MoGa2B (molybdenum gallium boride) (space group P-1, no. 2) | DFT (r2SCAN) | calculated band gap 0.00 eV
Zn2PdIrS5 (zinc palladium iridium sulfide) (space group P21, no. 4) | r2SCAN+rVV10 | calculated band gap 0.13 eV
YZr2NbO8 (yttrium zirconium niobium oxide) (space group I-42m, no. 121) | hybrid DFT (HSE06) | calculated band gap 5.27 eV
ZnTe (space group P6422) | HSE06+D3 | calculated band gap 1.53 eV; vs experiment: ZnTe (zinc blende, F-43m): band gap 2.25 eV